Calculated properties

* Cu(100), with half a layer of Cl in fourfold hollows (c(2×2)), RuO4 adsorbed, 1.01 nm² cell: r2SCAN+rVV10 dipole moment change per cell upon adsorption (positive end outward = positive) -0.27 e Å, adsorption-induced work function change 0.48 eV, ZPE correction to the adsorption energy 0.00 eV, entropy of adsorption in the harmonic approximation at 250 °C and 1 bar -130 J/(mol K)
* amorphous HfO2 with 6.7×10¹⁴ OH/cm², reaction O-H* + HfCp(NMe2)3 → O-Hf(C5H5)(NMe2)2* + HNMe2 (HfCp(NMe2)3 = (cyclopentadienyl)tris(dimethylamido)hafnium) at a full inhibitor layer of acetic acid (bound by AcOH + OH* → C2H3O2* + H2O; 6.7 per nm²), less one molecule per cell,, surface cell area 1.19 nm²: r2SCAN+rVV10 (remark: not checked against measurements; a surface atom is drawn up, over an unknown barrier; from a constrained structure, not a true saddle; one patch of a glass that a learned potential made; the inhibitors move aside, over an unknown barrier; the top may be a constrained point on the way into the layer) transition-state energy referenced to the reactants at infinite separation 1.23 eV, shift of the transition-state energy by the inhibitor, inhibited less uninhibited surface, each at its best site 2.96 eV
* amorphous SiO2 with 4.1×10¹⁴ OH/cm², reaction [C4H12NSi]* + Mo(MeCp)(CO)2(NO) → [C4H12NSi]Mo(MeCp)(CO)(NO)* + CO (Mo(MeCp)(CO)2(NO) = dicarbonyl(methylcyclopentadienyl)(nitrosyl)molybdenum) at a full inhibitor layer of bis(dimethylamino)dimethylsilane (bound by SiMe2(NMe2)2 + H* → SiC4H12N* + C2H7N; 2.1 per nm²), less one molecule per cell,, surface cell area 1.45 nm²: optB88-vdW//r2SCAN+rVV10 (remark: not checked against measurements; one patch of a glass that a learned potential made; the reference layer relaxed to a lower form; the slab has a lower form) reaction energy from the separated reactants to the adsorbed products 0.84 eV, ΔE_rxn (separated reactants → separated products) 0.84 eV
* bare W(110), reaction [C5H4N]* + Mo(cht)(CO)3 → [C5H4N]Mo(cht)(CO)2* + CO (Mo(cht)(CO)3 = tricarbonyl(cycloheptatriene)molybdenum) at a full inhibitor layer of pyridine (bound by pyridine → C5H4N* + ½ H2; 4.7 per nm²), 1.48 nm² cell, gas at 10 Pa: transition-state theory on optB88-vdW//r2SCAN+rVV10 (remark: not checked against measurements; a higher saddle may lie on the way; a spectator ligand has slipped on or left its metal; an unconfirmed saddle; with estimated vibrations) log10(net TOF / s⁻¹) at 150 °C, without competing reactions -29.4, log10(net TOF / s⁻¹) at 250 °C, without competing reactions -24.7, log10(net TOF / s⁻¹) at 350 °C, without competing reactions -21.4